Simulation summary

Calculations on the reaction SiHCl* → Si* + HCl(g) (elimination from an adsorbed fragment; the group's Cl leaves with one of its own H atoms) bridging the two atoms of one dimer (Ge and Ge) on otherwise H-terminated Si(001)-(2×1) with a top layer of Ge (in-plane supercell area 2.36 nm²) with HSE06-D3(BJ)//r2SCAN+rVV10 (remark: not checked against measurements) yield an activation barrier of 2.64 eV and a reverse barrier (from the adsorbed products) of 0.44 eV.